First-principles data

compound & symmetry & system & theory & result \\
\hline
Cu3In5As2Se6 & I-43m & - & a learned potential, on slabs that it relaxed and DFT didn't & mean surface energy of the equilibrium shape, from slabs that a learned potential relaxed and DFT didn't 0.59 J/m²; share of the equilibrium shape on its main form of face, from slabs that a learned potential relaxed and DFT didn't 100 %; flatness of the equilibrium shape, from slabs that a learned potential relaxed and DFT didn't 1; elongation of the equilibrium shape, from slabs that a learned potential relaxed and DFT didn't 1; sphericity of the equilibrium shape, from slabs that a learned potential relaxed and DFT didn't 0.90 \\
CsNa$_{2}$SrPd$_{6}$B$_{2}$ & P6/mmm, no. 191 & face: (0 0 1) & a learned potential, on slabs that it relaxed and DFT didn't & mean surface energy of the equilibrium shape, from slabs that a learned potential relaxed and DFT didn't 0.67 J/m²; share of the equilibrium shape on its main form of face, from slabs that a learned potential relaxed and DFT didn't 49 %; flatness of the equilibrium shape, from slabs that a learned potential relaxed and DFT didn't 2.11; elongation of the equilibrium shape, from slabs that a learned potential relaxed and DFT didn't 1; sphericity of the equilibrium shape, from slabs that a learned potential relaxed and DFT didn't 0.81; share of the equilibrium shape on {001}, from slabs that a learned potential relaxed and DFT didn't 49 % \\
Sc3In2N2 & R-3m & - & a learned potential, on slabs that it relaxed and DFT didn't & mean surface energy of the equilibrium shape, from slabs that a learned potential relaxed and DFT didn't 1.06 J/m²; share of the equilibrium shape on its main form of face, from slabs that a learned potential relaxed and DFT didn't 66 %; flatness of the equilibrium shape, from slabs that a learned potential relaxed and DFT didn't 1.47; elongation of the equilibrium shape, from slabs that a learned potential relaxed and DFT didn't 1; sphericity of the equilibrium shape, from slabs that a learned potential relaxed and DFT didn't 0.84 \\
SrWO$_{4}$ & Cmc2$_{1}$, no. 36 & - & a learned potential, on slabs that it relaxed and DFT didn't & mean surface energy of the equilibrium shape, from slabs that a learned potential relaxed and DFT didn't 0.73 J/m²; share of the equilibrium shape on its main form of face, from slabs that a learned potential relaxed and DFT didn't 52 %; flatness of the equilibrium shape, from slabs that a learned potential relaxed and DFT didn't 1.47; elongation of the equilibrium shape, from slabs that a learned potential relaxed and DFT didn't 1.69; sphericity of the equilibrium shape, from slabs that a learned potential relaxed and DFT didn't 0.83 \\
Hg$_{15}$Se$_{2}$ & P-3m1, no. 164 & - & a learned potential, on slabs that it relaxed and DFT didn't & mean surface energy of the equilibrium shape, from slabs that a learned potential relaxed and DFT didn't 0.39 J/m²; share of the equilibrium shape on its main form of face, from slabs that a learned potential relaxed and DFT didn't 36 %; flatness of the equilibrium shape, from slabs that a learned potential relaxed and DFT didn't 1.07; elongation of the equilibrium shape, from slabs that a learned potential relaxed and DFT didn't 1; sphericity of the equilibrium shape, from slabs that a learned potential relaxed and DFT didn't 0.95 \\
Ca$_{3}$Ni$_{2}$O$_{6}$ & R-3c, no. 167 & - & a learned potential, on slabs that it relaxed and DFT didn't & mean surface energy of the equilibrium shape, from slabs that a learned potential relaxed and DFT didn't 1.44 J/m²; share of the equilibrium shape on its main form of face, from slabs that a learned potential relaxed and DFT didn't 34 %; flatness of the equilibrium shape, from slabs that a learned potential relaxed and DFT didn't 1; elongation of the equilibrium shape, from slabs that a learned potential relaxed and DFT didn't 1.05; sphericity of the equilibrium shape, from slabs that a learned potential relaxed and DFT didn't 0.95 \\
Sc4In2N3 & P-3m1 & - & a learned potential, on slabs that it relaxed and DFT didn't & mean surface energy of the equilibrium shape, from slabs that a learned potential relaxed and DFT didn't 1.07 J/m²; share of the equilibrium shape on its main form of face, from slabs that a learned potential relaxed and DFT didn't 65 %; flatness of the equilibrium shape, from slabs that a learned potential relaxed and DFT didn't 1.62; elongation of the equilibrium shape, from slabs that a learned potential relaxed and DFT didn't 1; sphericity of the equilibrium shape, from slabs that a learned potential relaxed and DFT didn't 0.82 \\
ZnAs$_{2}$O$_{4}$ & Pnma, no. 62 & - & a learned potential, on slabs that it relaxed and DFT didn't & mean surface energy of the equilibrium shape, from slabs that a learned potential relaxed and DFT didn't 0.42 J/m²; share of the equilibrium shape on its main form of face, from slabs that a learned potential relaxed and DFT didn't 45 %; flatness of the equilibrium shape, from slabs that a learned potential relaxed and DFT didn't 1.07; elongation of the equilibrium shape, from slabs that a learned potential relaxed and DFT didn't 1.96; sphericity of the equilibrium shape, from slabs that a learned potential relaxed and DFT didn't 0.87 \\
Sr2Ta2O7 & Cmc21 & - & a learned potential, on slabs that it relaxed and DFT didn't & mean surface energy of the equilibrium shape, from slabs that a learned potential relaxed and DFT didn't 1.02 J/m²; share of the equilibrium shape on its main form of face, from slabs that a learned potential relaxed and DFT didn't 43 %; flatness of the equilibrium shape, from slabs that a learned potential relaxed and DFT didn't 1.91; elongation of the equilibrium shape, from slabs that a learned potential relaxed and DFT didn't 1.18; sphericity of the equilibrium shape, from slabs that a learned potential relaxed and DFT didn't 0.83 \\
V7Te & Im-3m & - & a learned potential, on slabs that it relaxed and DFT didn't & mean surface energy of the equilibrium shape, from slabs that a learned potential relaxed and DFT didn't 2.34 J/m²; share of the equilibrium shape on its main form of face, from slabs that a learned potential relaxed and DFT didn't 49 %; flatness of the equilibrium shape, from slabs that a learned potential relaxed and DFT didn't 1; elongation of the equilibrium shape, from slabs that a learned potential relaxed and DFT didn't 1; sphericity of the equilibrium shape, from slabs that a learned potential relaxed and DFT didn't 0.97 \\
ZnSnAsP & I2$_{1}$2$_{1}$2$_{1}$, no. 24 & - & a learned potential, on slabs that it relaxed and DFT didn't & mean surface energy of the equilibrium shape, from slabs that a learned potential relaxed and DFT didn't 0.93 J/m²; share of the equilibrium shape on its main form of face, from slabs that a learned potential relaxed and DFT didn't 18 %; flatness of the equilibrium shape, from slabs that a learned potential relaxed and DFT didn't 1.01; elongation of the equilibrium shape, from slabs that a learned potential relaxed and DFT didn't 1.01; sphericity of the equilibrium shape, from slabs that a learned potential relaxed and DFT didn't 0.96 \\
NdZrSb & I4/mmm, no. 139 & - & a learned potential, on slabs that it relaxed and DFT didn't & mean surface energy of the equilibrium shape, from slabs that a learned potential relaxed and DFT didn't 1.27 J/m²; share of the equilibrium shape on its main form of face, from slabs that a learned potential relaxed and DFT didn't 31 %; flatness of the equilibrium shape, from slabs that a learned potential relaxed and DFT didn't 1.39; elongation of the equilibrium shape, from slabs that a learned potential relaxed and DFT didn't 1; sphericity of the equilibrium shape, from slabs that a learned potential relaxed and DFT didn't 0.92 \\
Ag$_{2}$Cd$_{3}$Al & P6$_{3}$/mmc, no. 194 & face: (0 0 1) & a learned potential, on slabs that it relaxed and DFT didn't & mean surface energy of the equilibrium shape, from slabs that a learned potential relaxed and DFT didn't 0.78 J/m²; share of the equilibrium shape on its main form of face, from slabs that a learned potential relaxed and DFT didn't 34 %; flatness of the equilibrium shape, from slabs that a learned potential relaxed and DFT didn't 1.25; elongation of the equilibrium shape, from slabs that a learned potential relaxed and DFT didn't 1; sphericity of the equilibrium shape, from slabs that a learned potential relaxed and DFT didn't 0.90; share of the equilibrium shape on {001}, from slabs that a learned potential relaxed and DFT didn't 34 % \\
K$_{3}$Y$_{2}$Zr$_{4}$Co$_{4}$Bi$_{5}$Se$_{2}$ & R3m, no. 160 & - & a learned potential, on slabs that it relaxed and DFT didn't & mean surface energy of the equilibrium shape, from slabs that a learned potential relaxed and DFT didn't 0.42 J/m²; share of the equilibrium shape on its main form of face, from slabs that a learned potential relaxed and DFT didn't 73 %; flatness of the equilibrium shape, from slabs that a learned potential relaxed and DFT didn't 4.97; elongation of the equilibrium shape, from slabs that a learned potential relaxed and DFT didn't 1; sphericity of the equilibrium shape, from slabs that a learned potential relaxed and DFT didn't 0.61 \\
Sc$_{12}$AlSe$_{16}$ & I-43m, no. 217 & face: (1 0 0) & a learned potential, on slabs that it relaxed and DFT didn't & mean surface energy of the equilibrium shape, from slabs that a learned potential relaxed and DFT didn't 0.63 J/m²; share of the equilibrium shape on its main form of face, from slabs that a learned potential relaxed and DFT didn't 100 %; flatness of the equilibrium shape, from slabs that a learned potential relaxed and DFT didn't 1; elongation of the equilibrium shape, from slabs that a learned potential relaxed and DFT didn't 1; sphericity of the equilibrium shape, from slabs that a learned potential relaxed and DFT didn't 0.81; share of the equilibrium shape on {100}, from slabs that a learned potential relaxed and DFT didn't 100 % \\
KBiO$_{2}$ & C2/c, no. 15 & - & a learned potential, on slabs that it relaxed and DFT didn't & mean surface energy of the equilibrium shape, from slabs that a learned potential relaxed and DFT didn't 0.40 J/m²; share of the equilibrium shape on its main form of face, from slabs that a learned potential relaxed and DFT didn't 29 %; flatness of the equilibrium shape, from slabs that a learned potential relaxed and DFT didn't 1.33; elongation of the equilibrium shape, from slabs that a learned potential relaxed and DFT didn't 1.27; sphericity of the equilibrium shape, from slabs that a learned potential relaxed and DFT didn't 0.89 \\
KCr$_{6}$Te$_{8}$ & P-3, no. 147 & - & a learned potential, on slabs that it relaxed and DFT didn't & mean surface energy of the equilibrium shape, from slabs that a learned potential relaxed and DFT didn't 0.50 J/m²; share of the equilibrium shape on its main form of face, from slabs that a learned potential relaxed and DFT didn't 49 %; flatness of the equilibrium shape, from slabs that a learned potential relaxed and DFT didn't 1; elongation of the equilibrium shape, from slabs that a learned potential relaxed and DFT didn't 1.28; sphericity of the equilibrium shape, from slabs that a learned potential relaxed and DFT didn't 0.94 \\
B$_{3}$AsO$_{6}$ & P2$_{1}$2$_{1}$2$_{1}$, no. 19 & - & a learned potential, on slabs that it relaxed and DFT didn't & mean surface energy of the equilibrium shape, from slabs that a learned potential relaxed and DFT didn't 0.22 J/m²; share of the equilibrium shape on its main form of face, from slabs that a learned potential relaxed and DFT didn't 67 %; flatness of the equilibrium shape, from slabs that a learned potential relaxed and DFT didn't 1.44; elongation of the equilibrium shape, from slabs that a learned potential relaxed and DFT didn't 1.94; sphericity of the equilibrium shape, from slabs that a learned potential relaxed and DFT didn't 0.75 \\
Ta$_{3}$AlC$_{2}$ MAX phase & - & face: (0 0 1) & a learned potential, on slabs that it relaxed and DFT didn't & mean surface energy of the equilibrium shape, from slabs that a learned potential relaxed and DFT didn't 2.78 J/m²; share of the equilibrium shape on its main form of face, from slabs that a learned potential relaxed and DFT didn't 40 %; flatness of the equilibrium shape, from slabs that a learned potential relaxed and DFT didn't 1; elongation of the equilibrium shape, from slabs that a learned potential relaxed and DFT didn't 1.11; sphericity of the equilibrium shape, from slabs that a learned potential relaxed and DFT didn't 0.93; share of the equilibrium shape on {001}, from slabs that a learned potential relaxed and DFT didn't 18 % \\
NaScTe & I4/mmm, no. 139 & - & a learned potential, on slabs that it relaxed and DFT didn't & mean surface energy of the equilibrium shape, from slabs that a learned potential relaxed and DFT didn't 0.47 J/m²; share of the equilibrium shape on its main form of face, from slabs that a learned potential relaxed and DFT didn't 52 %; flatness of the equilibrium shape, from slabs that a learned potential relaxed and DFT didn't 2.49; elongation of the equilibrium shape, from slabs that a learned potential relaxed and DFT didn't 1; sphericity of the equilibrium shape, from slabs that a learned potential relaxed and DFT didn't 0.81 \\
Hg$_{3}$In$_{2}$O$_{6}$ & P6$_{3}$/mcm, no. 193 & - & a learned potential, on slabs that it relaxed and DFT didn't & mean surface energy of the equilibrium shape, from slabs that a learned potential relaxed and DFT didn't 0.63 J/m²; share of the equilibrium shape on its main form of face, from slabs that a learned potential relaxed and DFT didn't 44 %; flatness of the equilibrium shape, from slabs that a learned potential relaxed and DFT didn't 1; elongation of the equilibrium shape, from slabs that a learned potential relaxed and DFT didn't 2.03; sphericity of the equilibrium shape, from slabs that a learned potential relaxed and DFT didn't 0.89 \\
CrSb$_{2}$O$_{6}$ & C2/c, no. 15 & - & a learned potential, on slabs that it relaxed and DFT didn't & mean surface energy of the equilibrium shape, from slabs that a learned potential relaxed and DFT didn't 1.40 J/m²; share of the equilibrium shape on its main form of face, from slabs that a learned potential relaxed and DFT didn't 34 %; flatness of the equilibrium shape, from slabs that a learned potential relaxed and DFT didn't 1.45; elongation of the equilibrium shape, from slabs that a learned potential relaxed and DFT didn't 1.12; sphericity of the equilibrium shape, from slabs that a learned potential relaxed and DFT didn't 0.90 \\
Fe4SiSb2 & I4/mcm & - & a learned potential, on slabs that it relaxed and DFT didn't & mean surface energy of the equilibrium shape, from slabs that a learned potential relaxed and DFT didn't 1.13 J/m²; share of the equilibrium shape on its main form of face, from slabs that a learned potential relaxed and DFT didn't 41 %; flatness of the equilibrium shape, from slabs that a learned potential relaxed and DFT didn't 1; elongation of the equilibrium shape, from slabs that a learned potential relaxed and DFT didn't 1.15; sphericity of the equilibrium shape, from slabs that a learned potential relaxed and DFT didn't 0.94 \\
Li$_{4}$Ho$_{5}$Ni$_{4}$Ge$_{6}$ & P4/mbm, no. 127 & face: (0 0 1) & a learned potential, on slabs that it relaxed and DFT didn't & mean surface energy of the equilibrium shape, from slabs that a learned potential relaxed and DFT didn't 1.34 J/m²; share of the equilibrium shape on its main form of face, from slabs that a learned potential relaxed and DFT didn't 32 %; flatness of the equilibrium shape, from slabs that a learned potential relaxed and DFT didn't 1; elongation of the equilibrium shape, from slabs that a learned potential relaxed and DFT didn't 1.02; sphericity of the equilibrium shape, from slabs that a learned potential relaxed and DFT didn't 0.97; share of the equilibrium shape on {001}, from slabs that a learned potential relaxed and DFT didn't 0.00 % \\
Zr$_{4}$O & P6$_{3}$/mmc, no. 194 & face: (0 0 1) & a learned potential, on slabs that it relaxed and DFT didn't & mean surface energy of the equilibrium shape, from slabs that a learned potential relaxed and DFT didn't 1.97 J/m²; share of the equilibrium shape on its main form of face, from slabs that a learned potential relaxed and DFT didn't 60 %; flatness of the equilibrium shape, from slabs that a learned potential relaxed and DFT didn't 1; elongation of the equilibrium shape, from slabs that a learned potential relaxed and DFT didn't 1.01; sphericity of the equilibrium shape, from slabs that a learned potential relaxed and DFT didn't 0.96; share of the equilibrium shape on {001}, from slabs that a learned potential relaxed and DFT didn't 10 % \\
Ca3AlAs3 & Pnma & - & a learned potential, on slabs that it relaxed and DFT didn't & mean surface energy of the equilibrium shape, from slabs that a learned potential relaxed and DFT didn't 0.83 J/m²; share of the equilibrium shape on its main form of face, from slabs that a learned potential relaxed and DFT didn't 31 %; flatness of the equilibrium shape, from slabs that a learned potential relaxed and DFT didn't 1.13; elongation of the equilibrium shape, from slabs that a learned potential relaxed and DFT didn't 1.22; sphericity of the equilibrium shape, from slabs that a learned potential relaxed and DFT didn't 0.90 \\
Ni$_{4}$GeO$_{6}$ & Pmma, no. 51 & - & a learned potential, on slabs that it relaxed and DFT didn't & mean surface energy of the equilibrium shape, from slabs that a learned potential relaxed and DFT didn't 0.90 J/m²; share of the equilibrium shape on its main form of face, from slabs that a learned potential relaxed and DFT didn't 57 %; flatness of the equilibrium shape, from slabs that a learned potential relaxed and DFT didn't 2.68; elongation of the equilibrium shape, from slabs that a learned potential relaxed and DFT didn't 1.01; sphericity of the equilibrium shape, from slabs that a learned potential relaxed and DFT didn't 0.73 \\
FeCoPt$_{2}$ & P4/mmm, no. 123 & - & a learned potential, on slabs that it relaxed and DFT didn't & mean surface energy of the equilibrium shape, from slabs that a learned potential relaxed and DFT didn't 2.47 J/m²; share of the equilibrium shape on its main form of face, from slabs that a learned potential relaxed and DFT didn't 55 %; flatness of the equilibrium shape, from slabs that a learned potential relaxed and DFT didn't 1.01; elongation of the equilibrium shape, from slabs that a learned potential relaxed and DFT didn't 1; sphericity of the equilibrium shape, from slabs that a learned potential relaxed and DFT didn't 0.95 \\
BaFe4B4 & P42/n & - & a learned potential, on slabs that it relaxed and DFT didn't & mean surface energy of the equilibrium shape, from slabs that a learned potential relaxed and DFT didn't 1.48 J/m²; share of the equilibrium shape on its main form of face, from slabs that a learned potential relaxed and DFT didn't 53 %; flatness of the equilibrium shape, from slabs that a learned potential relaxed and DFT didn't 1; elongation of the equilibrium shape, from slabs that a learned potential relaxed and DFT didn't 1.59; sphericity of the equilibrium shape, from slabs that a learned potential relaxed and DFT didn't 0.89 \\
Si$_{3}$N$_{4}$ & C2/m, no. 12 & - & a learned potential, on slabs that it relaxed and DFT didn't & mean surface energy of the equilibrium shape, from slabs that a learned potential relaxed and DFT didn't 1.86 J/m²; share of the equilibrium shape on its main form of face, from slabs that a learned potential relaxed and DFT didn't 50 %; flatness of the equilibrium shape, from slabs that a learned potential relaxed and DFT didn't 2.09; elongation of the equilibrium shape, from slabs that a learned potential relaxed and DFT didn't 1.17; sphericity of the equilibrium shape, from slabs that a learned potential relaxed and DFT didn't 0.81 \\
Rb$_{2}$Mg$_{7}$Mo$_{12}$O$_{32}$ & R-3m, no. 166 & - & a learned potential, on slabs that it relaxed and DFT didn't & mean surface energy of the equilibrium shape, from slabs that a learned potential relaxed and DFT didn't 0.78 J/m²; share of the equilibrium shape on its main form of face, from slabs that a learned potential relaxed and DFT didn't 64 %; flatness of the equilibrium shape, from slabs that a learned potential relaxed and DFT didn't 3.38; elongation of the equilibrium shape, from slabs that a learned potential relaxed and DFT didn't 1; sphericity of the equilibrium shape, from slabs that a learned potential relaxed and DFT didn't 0.71 \\
SrMg$_{4}$Te$_{5}$ & P2$_{1}$3, no. 198 & - & a learned potential, on slabs that it relaxed and DFT didn't & mean surface energy of the equilibrium shape, from slabs that a learned potential relaxed and DFT didn't 0.45 J/m²; share of the equilibrium shape on its main form of face, from slabs that a learned potential relaxed and DFT didn't 43 %; flatness of the equilibrium shape, from slabs that a learned potential relaxed and DFT didn't 1; elongation of the equilibrium shape, from slabs that a learned potential relaxed and DFT didn't 1; sphericity of the equilibrium shape, from slabs that a learned potential relaxed and DFT didn't 0.95 \\